r2SCAN predicts that the KNi<sub>2</sub>Cu<sub>2</sub>Sn<sub>2</sub>(0001) surface (space group R-3m) (another cut) has a surface energy σ of 0.52 J m⁻². r2SCAN gives the (01-18) surface of Pd2ZrAl (space group R-3m) a surface energy σ of 1.75 J m⁻². PBE predicts that the Pt<sub>2</sub>HgIn(1 0 1) surface (space group I4/mmm) has a surface energy σ of 0.53 J m⁻². r2SCAN gives the KNi<sub>12</sub>B<sub>6</sub>(02-21) surface (space group R-3m) (no spin) a surface energy σ of 1.88 J m⁻². r2SCAN+rVV10 gives the alpha-lithium gallium oxide(10-17) surface a surface energy σ of 1.21 J m⁻². r2SCAN predicts that the (110) surface of K2SnO3 (space group Pnma) has a surface energy σ of 0.64 J m⁻². PBE gives the (0001) surface of Cs2Pa6As9 (space group P-31m) (another cut) a surface energy σ of 0.42 J m⁻². PBE gives the (101) surface of WSi (space group P4/nmm) a surface energy σ of 2.55 J m⁻². r2SCAN gives the BiTh<sub>2</sub>N<sub>2</sub>(0 0 1) surface (space group I4/mmm) a surface energy σ of 1.16 J m⁻². PBE gives the BaRh<sub>2</sub>(1 1 1) surface (space group Fd-3m) a surface energy σ of 0.73 J m⁻². r2SCAN+rVV10 gives the (10-10) surface of CuSbTe2 (space group P63mc) a surface energy σ of 0.38 J m⁻². r2SCAN gives the (001) surface of BaRh2Ge2 (space group I4/mmm) a surface energy σ of 0.78 J m⁻². r2SCAN predicts that the Ta<sub>3</sub>Ru<sub>2</sub>CuSn<sub>3</sub>(1 3 0) surface (space group Cc) (remark: may be polar) has a surface energy σ of 1.96 J m⁻². r2SCAN gives the CaRu<sub>2</sub>Si<sub>2</sub>(0 0 1) surface (space group I4/mmm) a surface energy σ of 1.30 J m⁻². r2SCAN gives the LaNiIn<sub>4</sub>(1 1 0) surface (space group Cmcm) (no spin) a surface energy σ of 0.93 J m⁻². r2SCAN gives the barium aluminum tantalate(1 1 0) surface (space group Fm-3m) (another cut) (remark: may be polar) a surface energy σ of 3.40 J m⁻². r2SCAN+rVV10 gives the β-tantalum oxide nitride(1 0 0) surface (space group P2<sub>1</sub>/c) a surface energy σ of 1.81 J m⁻². r2SCAN gives the (310) surface of La3ThN4 (space group Pm-3m) a surface energy σ of 0.96 J m⁻². r2SCAN gives the Zr<sub>2</sub>Al<sub>5</sub>Sn(1 1 0) surface (space group P4/mmm) a surface energy σ of 1.47 J m⁻². r2SCAN predicts that the (105) surface of Li2BaPd2 (space group I4/mmm) (remark: perhaps lowered by a distortion) has a surface energy σ of 0.73 J m⁻². PBE gives the (001) surface of KNi2P2 (space group I4/mmm) (no spin) a surface energy σ of 0.35 J m⁻². PBE gives the (111) surface of ZrZn2Al (space group Fm-3m) (another cut) a surface energy σ of 0.82 J m⁻². r2SCAN+rVV10 predicts that the (100) surface of TlF (space group Pbcm) has a surface energy σ of 0.17 J m⁻². r2SCAN+rVV10 predicts that the ZrVSb(0 0 1) surface (space group P4/nmm) has a surface energy σ of 1.86 J m⁻². r2SCAN+rVV10 predicts that the cadmium(II) iodide(01-12) surface (space group R-3m) has a surface energy σ of 0.24 J m⁻². r2SCAN+rVV10 predicts that the ZrHg(1 1 0) surface (space group P4/mmm) has a surface energy σ of 1.52 J m⁻². r2SCAN+rVV10 gives the indium(III) nitride(1 1 0) surface (space group F-43m) a surface energy σ of 1.73 J m⁻². r2SCAN gives the YSnGe(1 1 1) surface (space group Cmcm) a surface energy σ of 0.83 J m⁻². r2SCAN+rVV10 predicts that the SrZrTeO<sub>6</sub>(11-22) surface (space group P312) has a surface energy σ of 1.13 J m⁻². r2SCAN+rVV10 predicts that the CuTcO<sub>4</sub>(2 1 3) surface (space group I-4) has a surface energy σ of 0.37 J m⁻². r2SCAN predicts that the YRh<sub>3</sub>B<sub>2</sub>(10-10) surface (space group P6/mmm) has a surface energy σ of 2.14 J m⁻². PBE predicts that the (110) surface of YNi (space group Pm-3m) (no spin) has a surface energy σ of 1.07 J m⁻².